Computed values

rhombohedral V2Nb5 in R-3m / HSE06 hybrid DFT / near-Fermi-level density of states (DOS, window half-width ≈ 0.2 eV): 1.043 states/eV per atom
orthorhombic Ca4TeSeF4 in Cmmm / HSE06+BSE / exciton binding energy (lowest direct state): 0.658 eV
orthorhombic Ba6ZrTe3Se5 in Fmm2 / r2SCAN meta-GGA / harmonic mean of the directional hole effective masses: 0.605 m₀
orthorhombic PtAu5 in Cmmm, -2.4% biaxial strain in the (100) plane / DFT (PBEsol) / near-Fermi-level density of states (DOS, window half-width ≈ 0.2 eV): 0.291 states/eV per atom / energy difference ΔE with respect to the unstrained lattice: 9.936 meV/atom / mean biaxial stress (tension positive): -4.567 GPa